Calculated properties

According to RPBE, P diffusion along the Σ5 (310)[001] symmetric tilt grain boundary in fcc Cu (remark: the same calculation in r2SCAN missed its lab check; may depend on the cell's width) has an activation energy including any defect formation (along [1-30]) of 1.25 eV, an activation energy in the easiest direction minus the bulk's of -0.77 eV and an activation energy in the easiest direction minus the bulk's, plus the segregation energy of -1.42 eV.
At the DFT-PBEsol level, migration of Ni along a Σ3 [1-10](111) symmetric tilt grain boundary in fcc-Al (remark: the same calculation in r2SCAN missed its lab check) shows an activation energy including any defect formation (along [1-10]) of 1.39 eV, an activation energy including any defect formation (along [11-2]) of 1.39 eV, an activation energy in the easiest direction minus the bulk's of -0.24 eV and an activation energy in the easiest direction minus the bulk's, plus the segregation energy of -0.24 eV.
At the RPBE level, C diffusion along the Σ5 (310)[001] symmetric tilt grain boundary in bcc Mo (remark: the same calculation in r2SCAN missed its lab check) shows an activation energy including any defect formation (along [001]) of 1.52 eV, an activation energy including any defect formation (along [1-30]) of 1.52 eV, an activation energy in the easiest direction minus the bulk's of 0.28 eV and an activation energy in the easiest direction minus the bulk's, plus the segregation energy of -1.80 eV.
At the DFT-r2SCAN level, intragranular diffusion of C in bulk Rh (remark: this method missed its lab check) shows an activation energy including any defect formation of 1.61 eV.
At the RPBE level, Rh self-diffusion along the coincidence interface of Rh(111) with Ti(0001) (matched at 16:13 surface cells, rotated by 13.9°, Ti strained by 1.6% and 1.6%) (remark: the same calculation in r2SCAN missed its lab check; an idealized interface; metastable, as the host can rebuild around the defect; a lower path may exist) shows an activation energy including any defect formation (along [-101]) of 2.88 eV and an activation energy including any defect formation (along [1-21]) of 2.88 eV.
At the DFT-r2SCAN level, Ru self-diffusion along the Σ7 (21-30)[0001] symmetric tilt grain boundary in hcp Ru (remark: this method missed its lab check) shows an activation energy including any defect formation (along [0001]) of 2.10 eV and an activation energy including any defect formation (along [4-510]) of 3.19 eV.
According to DFT-r2SCAN, C diffusion along the coincidence interface of Rh(111) with β-Si3N4(0001) (matched at 25:3 surface cells, rotated by 30°, Si3N4 strained by 2% and 2%) (remark: this method missed its lab check; an idealized interface) has an activation energy including any defect formation (along [-101]) of 1.55 eV, an activation energy including any defect formation (along [1-21]) of 1.55 eV, an activation energy in the easiest direction minus the bulk's of -0.06 eV and an activation energy in the easiest direction minus the bulk's, plus the segregation energy of -0.95 eV.
At the DFT-r2SCAN level, C diffusion along the Σ5(310)[001] symmetric tilt GB in bcc Nb (remark: this method missed its lab check) shows an activation energy including any defect formation (along [001]) of 1.47 eV, an activation energy including any defect formation (along [1-30]) of 1.47 eV, an activation energy in the easiest direction minus the bulk's of 0.07 eV and an activation energy in the easiest direction minus the bulk's, plus the segregation energy of -1.00 eV.
At the DFT-PBEsol level, Ga diffusion in fcc Au (bulk) (remark: the same calculation in r2SCAN missed its lab check) shows an activation energy including any defect formation of 0.99 eV.
At the DFT-PBEsol level, Cl diffusion along the Σ3 (111)[1-10] symmetric tilt grain boundary in bcc W (remark: the same calculation in r2SCAN missed its lab check) shows an activation energy including any defect formation (along [1-10]) of 1.80 eV, an activation energy including any defect formation (along [11-2]) of 1.80 eV, an activation energy in the easiest direction minus the bulk's of -2.22 eV and an activation energy in the easiest direction minus the bulk's, plus the segregation energy of -4.39 eV.